Simulation summary

| crystal | symmetry | system | theory | remark | result |
|---|---|---|---|---|---|
| monoclinic zirconia | P2₁/c | fluorine atom occupying an oxygen lattice site complexed with a germanium atom occupying a zirconium lattice site, charge 0, spin 1/2, on the O site with 3 Zr at a mean 2.09 Å, about C1 symmetry, nucleus: O with 1 Ge at 1.92 Å and 2 Zr at 2.09 to 2.11 Å, 1.92 Å from the atom with the most spin | HSE06 | this charge is never the stable one | isotropic ¹⁷O hyperfine coupling a -37.1 MHz; axial ¹⁷O hyperfine coupling b (A∥ = a + 2b) -13.1 MHz; quadrupole coupling eQVzz/h of ¹⁷O -3.08 MHz; field-gradient asymmetry η 0.53; net spin on the atom (in its Voronoi cell) 0.080 electrons; net s spin on the atom (in its PAW sphere) 0.005 electrons |
| gas-phase electron-impact dissociative ionization SiH(NiPr₂) + e⁻ → H⁺ + Si(NiPr₂) + 2e⁻ | - | - | CCSD(T)//ωB97X-D3(BJ) | not checked against measurements | thermochemical threshold energy at 0 K 16.83 eV |
| B diffusion along the Σ3(111)[1-10] symmetric tilt GB in fcc Rh | - | - | RPBE | the same calculation in r2SCAN missed its lab check | migration barrier of the interstitial B (along [1-10]) 1.59 eV; migration barrier of the interstitial B (along [11-2]) 1.59 eV |
| a-SiC:H with 42 at.% H (modeled as Si₄₀C₄₄H₆₀) | - | reaction Si-Si + HBr → Si-Br + H-Si of one molecule with one Si-Si bond, at one 2.39 Å bond picked for a low transition state, for a low product and as typical, with the attacked Si bonded to 2 C and 2 Si, and the leaving Si to 1 H, 2 C and 1 Si at angles of 98°, 116° and 116° to the bond | r²SCAN+rVV10 | the glass is a bond-switching model | zero-point correction to the energy of the molecule beside the bond before it reacts (relative to the free gas and the empty glass) 0.05 eV; zero-point correction to the transition-state energy (relative to the free gas and the empty glass) -0.03 eV; zero-point correction to the reaction energy (from the free gas and the empty glass) 0.11 eV |
| HZO | Pc | yttrium atom occupying a zirconium lattice site complexed with an yttrium atom occupying a zirconium lattice site, polar orthorhombic phase, Hf and Zr in alternate (001) planes, charge -1, spin 1/2, about C1 symmetry, nucleus: O with 2 Hf at 2.09 to 2.12 Å and 1 Zr at 2.22 Å, 2.71 Å from the atom with the most spin | HSE06 | this charge is never the stable one | net p spin on the atom (in its PAW sphere) 0.046 electrons |
| rutile tin dioxide | P4₂/mnm | niobium atom occupying a tin lattice site complexed with a zinc atom occupying a tin lattice site, charge +1, spin 1, about C1 symmetry, nucleus: Sn with 6 O at 2.01 to 2.17 Å, 2.17 Å from the atom with the most spin, mean of 2 alike | PBEsol on HSE06 geometries | not a gapped ground state in this method | net spin on the atom (in its Voronoi cell) -0.006 electrons |
| gas-phase protonolysis Rh(hfac)(CO)₂ + HCl → RhCl(CO)₂ + Hhfac | - | Hhfac: hexafluoroacetylacetone (enol), hfac: hexafluoroacetylacetonate | PBE0-D3(BJ)//ωB97X-D3(BJ) | the same calculation in ωB97M-V missed its lab check on transition metals' reaction enthalpies | reaction enthalpy at 298 K 76.3 kJ/mol |
| wurtzite Zn₀.₆₇Mg₀.₃₃O(0001) film sandwiched between two Au(111) electrodes under short-circuit boundary conditions | - | 8 cation monolayers, ordered supercell with zigzag chains of the less abundant cation, fcc Au strained to match the film in-plane, atomically abrupt single-domain model, interface at the tail of P | r²SCAN+rVV10 | not checked against measurements; an electrode reconstructed | areal density of contacts from the film's O to the electrode's Au 7.3 per nm²; shortest length of contacts from the film's O to the electrode's Au 2.34 Å; mean length of contacts from the film's O to the electrode's Au 2.35 Å; areal density of contacts from the film's Zn to the electrode's Au 3.7 per nm²; shortest length of contacts from the film's Zn to the electrode's Au 2.86 Å; mean length of contacts from the film's Zn to the electrode's Au 2.86 Å |
| additional beryllium atom in the amorphous TiB₂ matrix | - | relaxed from the largest voids, site-averaged | r2SCAN | a learned potential made the glass | magnetic moment of Be (at rest) 0 μB; distance from Be to its nearest atom (at rest) 1.83 Å |
| α-cristobalite SiO₂(101) at a single-silanol coverage of 4.9 groups/nm² | - | etch step (*NH)Si(CH3)3 + H2O(g) → *NH2 + Si(CH3)3(OH)(g) (H2O breaking the last Si-N back bond), lateral cell size: 1.63 nm² | HSE06-D3(BJ)//r²SCAN+rVV10 with a CCSD(T) cluster correction | r2SCAN+rVV10 missed its lab check on barriers; a lower path may exist | activation barrier (from the adsorbed state) 1.26 eV; transition-state energy (relative to the separated reactants) 0.61 eV; reverse barrier (from the adsorbed products) 1.13 eV |
| the reaction CHCHCHCHC* → CHCHC* + C2H2* on Si-terminated HfSi(210) (axes b < c < a) | - | - | rev-vdW-DF2 | this method missed its lab check; a much lower path may exist | activation barrier from the adsorbed reactant 1.60 eV |
| otherwise H-terminated Si(111) | - | band of the Si-Si stretch of SiH2 bonded to two Si (mixed with the Si-Si stretch of SiH3 bonded to Si; one mode per cell) at the reacting site after the step Si2H6(g) → Si2H5* + H* (at two neighbouring top atoms (bare Si and bare Si)), slab model with a cell area of 1.2 nm² | rev-vdW-DF2 | the product may have lower forms | mean length of the stretching bonds 2.359 Å |
| bare Cr₂O₃(01-12) surface | - | reaction Cr* + 3 CH3COOH(g) → Cr vacancy holding 3 H + Cr(CH3COO)3(g) at a top Cr atom (originally bonded to 5 O), in-plane supercell area: 1.32 nm2 | RPBE//r²SCAN+rVV10 | r2SCAN+rVV10 missed its lab check on which materials etch; the last uptake includes an O atom's return to its site | overall reaction energy per atom removed -0.75 eV |
| a-HfO₂ on a-InGaZn₄O₇ | - | added F atom (bonded to 2 Zn at 2.07 to 2.10 Å and 1 In at 2.10 Å; 2.5 Å into the amorphous InGaZn4O7 from the interface) at an O vacancy with added 2 F (charge 0; 1.3 Å into the amorphous InGaZn4O7 from the interface) in a stack | PBEsol ΔSCF on HSE06 geometries | atoms' shifts narrowly missed their lab check; one small model of the interface | core-level F 1s binding energy (from the valence band maximum of amorphous InGaZn4O7, calibrated to one measured line) 683.51 eV |
| NH₂/NH-terminated β-Si₃N₄(0001) (6.0 and 6.0 nm⁻², respectively) | - | reaction N-H* + Al(OiPr)3 → N-Al(OiPr)2* + iPrOH (first ligand exchange), computational cell spanning 1.50 nm^2 | transition-state theory on rev-vdW-DF2//r²SCAN+rVV10 | r2SCAN+rVV10 missed its lab check on barriers; the products lie above the transition state | log10 of the rate constant of crossing the barrier in s⁻¹ (from the adsorbed state, 100 °C) -0.3; log10 of the rate constant of crossing the barrier in s⁻¹ (from the adsorbed state, 200 °C) 2.6; log10 of the rate constant of crossing the barrier in s⁻¹ (from the adsorbed state, 300 °C) 4.4; log10 of the rate constant of crossing the barrier in s⁻¹ (from the adsorbed state, 400 °C) 5.7 |
| non-crystalline In–Ga–Zn oxide with [In]:[Ga]:[Zn] = 1:2:1 | - | In atom (neighbours O at 2.09, 2.17, 2.18, 2.19 and 2.25 Å; nearest metal Ga at 3.06 Å; 3.38 Å from the defect) at interstitial H (charge +1; as a hydroxyl; nearest metals Ga at 2.4 Å, Ga at 2.5 Å, In at 2.6 Å, Ga at 2.7 Å and In at 3.0 Å) | LAK ΔSCF on r²SCAN geometries | not checked against measurements; a learned potential made the glass; without the cell's charged background, about 0.2 eV higher per unit of positive charge | core-level In 3d binding-energy shift (relative to its element's mean in the defect-free film) 0.70 eV |
| silicon carbide | P6₃mc | oxygen interstitial at the 90-degree C-core basal-plane Shockley partial, 4H polytype, Burgers vector 1/3⟨1-100⟩, line along ⟨11-20⟩, glide plane (0001), core structure: glide set, with the double-period reconstruction, one defect per 12.3 Å of line | HSE06 on r²SCAN geometries | not checked against measurements | most stable charge state (at the core, Fermi level at mid-gap) 1 e; most stable charge state (in the bulk, Fermi level at mid-gap) 0.00 e; transition level above the bulk valence band (+2/+1, at the core) 0.84 eV; transition level above the bulk valence band (+1/-2, at the core) 2.72 eV; transition level above the bulk valence band (0/-2, in the bulk) 2.50 eV |
| bare W(110) | - | surface W atom (bonded to 10 W, and to C and Al of the adsorbate; 0.1 Å above the adsorbate-free surface's top heavy atom) beside the adsorbed product of the step AlMe* → Al* + Me* (earlier: AlMe3 monomer dissociates at its bond to Me, then the fragment gives Me to the face), coverage 0.88 per nm² | r²SCAN+rVV10 | the product may have lower forms | shortest bond length W-W 2.72 Å; longest bond length W-W 3.21 Å; bond length W-C (to the adsorbate) 2.50 Å; bond length W-Al (to the adsorbate) 2.99 Å |
| corundum (alumina) | - | magnesium atom occupying an aluminum lattice site complexed with an yttrium atom occupying an aluminum lattice site, charge 0, spin 1/2, about C1 symmetry, nucleus: Al with 6 O at 1.85 to 1.98 Å, 1.87 Å from the atom with the most spin | HSE06 | the isotropic part lacks core polarization | principal ²⁷Al hyperfine value (smallest in size) -14.2 MHz; principal ²⁷Al hyperfine value (middle in size) -16.4 MHz; principal ²⁷Al hyperfine value (largest in size) -17.1 MHz |
| cubic BN (F-43m) with Zn on 3.12% of the B sites (2.7×10²¹ cm⁻³) | - | periodic array of neutral dopants, at the undoped r2SCAN lattice, no spin-orbit coupling | r2SCAN | not checked against measurements; its carriers are neither clearly free nor bound; the valence band edge is ill-defined | shift on doping of the lowest level into which the valence band edge splits (minority spin) -0.597 eV; spectral weight of the lowest level into which the valence band edge splits (minority spin) 41 %; shift on doping of the second-lowest level into which the valence band edge splits (minority spin) 0.505 eV; spectral weight of the second-lowest level into which the valence band edge splits (minority spin) 55 % |
| gaseous CaMe2 | - | name: dimethylcalcium | binary-encounter-Bethe (BEB) theory on G0W0 levels//ωB97X-D3(BJ) | not checked against measurements | electron-impact ionization rate coefficient (Maxwellian electrons, kT = 2 eV) 1.1e-15 m³/s; electron-impact ionization rate coefficient (Maxwellian electrons, kT = 3 eV) 6e-15 m³/s; electron-impact ionization rate coefficient (Maxwellian electrons, kT = 5 eV) 2.8e-14 m³/s; electron-impact ionization rate coefficient (Maxwellian electrons, kT = 10 eV) 1.1e-13 m³/s |
| bimolecular gas-phase exchange AlF₃ + GeH₄ → AlHF₂ + GeH₃F | - | - | collision-limit rate theory on CCSD(T)//ωB97X-D3(BJ) | not checked against measurements; no saddle was found, and the real rate may be far lower | log10 of an upper bound on the rate constant in cm³ molecule⁻¹ s⁻¹ (100 °C, high-pressure limit) -25.0; log10 of an upper bound on the rate constant in cm³ molecule⁻¹ s⁻¹ (200 °C, high-pressure limit) -21.4; log10 of an upper bound on the rate constant in cm³ molecule⁻¹ s⁻¹ (300 °C, high-pressure limit) -19.1; log10 of an upper bound on the rate constant in cm³ molecule⁻¹ s⁻¹ (400 °C, high-pressure limit) -17.4 |
| gas-phase protolysis NbH3Cp2 + CH3OH → NbH2(CH3O)Cp2 + H2 | - | - | ωB97M-V//ωB97X-D3(BJ) | - | Eckart tunneling factor at the highest transition state (100 °C) 1.4; Eckart tunneling factor at the highest transition state (200 °C) 1.2; Eckart tunneling factor at the highest transition state (300 °C) 1.2; Eckart tunneling factor at the highest transition state (400 °C) 1.1 |
| Cu2O | Pn-3m | vacancy of Cu, net spin 1 μB at charge 0 and 0 μB at charge -1, in a metastable form at charge 0 | HSE06 | such values missed their lab check | relaxation energy (charge 0, from the geometry of charge -1) 0.07 eV; Huang Rhys factor (charge 0, from the geometry of charge -1) 3.9; effective phonon energy (charge 0, along the 0/-1 configuration coordinate) 12 meV; relaxation energy (charge -1, from the geometry of charge 0) 0.08 eV; Huang Rhys factor (charge -1, from the geometry of charge 0) 4.7; effective phonon energy (charge -1, along the 0/-1 configuration coordinate) 12 meV |
| amorphous InGaZnO₄ slab bearing 6.9 OH per square nanometer of surface | - | band of the bend of OH bonded to Ga and In (mixed with the bend of OH bonded to Ga; the lower in wavenumber of 2 such; one mode per cell) at the reacting site after the step O-AlCl2* + H2O → O-AlCl(OH)* + HCl (earlier: AlCl3 monomer binds at O-H and loses Cl as HCl), slab model with a cell area of 1.2 nm² | PBEsol | not checked against measurements; one small patch, and a learned potential made the glass; the product may have lower forms; rough, from few k-points | infrared intensity (per cell, summed over both in-plane directions) 65 km/mol |
| the gas-phase ligand exchange MoO(CH3)2Cl2 + Al(CH3)3 → MoO(CH3)3Cl + Al(CH3)2Cl | - | - | r²SCAN-D4//ωB97X-D3(BJ) (ωB97X-V for some structures) | not checked against measurements | activation enthalpy at 298 K (from separated reactants, singlet path) -30.9 kJ/mol |
| bixbyite In2O3 | Ia-3 | F on O's site next to Si on In's site, charge +2, C1 symmetry, local vibrational mode: the 3rd highest of 5 | r2SCAN | its lab check passed, but had no case like this | isotope shift of the harmonic wavenumber (³⁰Si in place of ²⁸Si at the defect's Si) -8.3 cm-1 |
| Hf₀.₅Zr₀.₅O₂ in the tetragonal P42/nmc structure with Sr replacing 3.12% of the cations, charge-balanced by vacancies on 1.56% of the O sites | - | epitaxially strained to the (111) plane of the polar phase at +1% biaxial strain, in its own lowest-energy orientation, single Zr₁₆Hf₁₅SrO₆₃ SQS | r2SCAN | the same calculation in r2SCAN+rVV10 missed its lab check | energy relative to the polar Pca21 film 34.8 meV per formula unit |
| (0001) face of hexagonal-phase La₂O₃ after hydroxylation, with OH at an areal density of 10.0 nm⁻² | - | S atom (in SH; bonded to H, and to La of the surface; accepting 5 H bonds from O) of reacted H2S (split into SH (on La) and H (on O)), θ = 0.83 nm⁻² | HSE06 ΔSCF on r²SCAN+rVV10 geometries | its lab check passed, but had no case like this; one of several forms of this termination; the surface is metastable, as it has a lower form; other products may be lower; a little less sure, as it converged slowly | core-level S 2p3/2 binding energy (from the vacuum level of the adsorbate-free surface, calibrated to one measured line) 164.75 eV |
| H-covered Ge(001)-2×1 whose top layer is Si | - | reaction H* + H* → H2(g) (recombinative desorption) at neighbouring atoms of two dimers in one row (Si-H and Si-H), 2.56 nm² simulation cell | HSE06-D3(BJ)//r²SCAN+rVV10 | r2SCAN+rVV10 missed its lab check on barriers | activation barrier 2.34 eV; reverse barrier (from the adsorbed products) 0.10 eV; overall barrier (largest rise from any state to a later one, desorption included) 2.34 eV |
| inward diffusion of O at the Ni/Si-terminated NiSi(010) surface | - | axes b < a < c, the most weakly bound atom of an adsorbed layer of 10.4 O atoms/nm² (6 per cell), with the others left on the surface, from its most stable site up to 2.15 Å deep to that 2.15 to 4.3 Å deep | r²SCAN+rVV10 on rescaled rev-vdW-DF2 geometries | not checked against measurements; a whole plane shifted sideways, so it may depend on the slab's size; metastable, as a structure with another adatom moved lies lower | overall barrier (without zero-point energy) 2.24 eV |
| the reaction SiH* → H* + Si* on Ir(100) | - | - | rev-vdW-DF2 | - | Si-H distance in the transition state (breaking bond) 1.56 Å; magnitude of the transition state's imaginary frequency (rigid slab) 842 cm-1; net Bader charge on the adsorbate in the transition state 0.82 e; zero-point correction to the forward barrier -0.06 eV |